Computed values

According to HSE, a (100)-oriented surface of cubic Cd4TeSe3 (space group P-43m) (a half layer of Cd termination above TeSe, from the bulk band edges) has an electron affinity of 4.34 eV.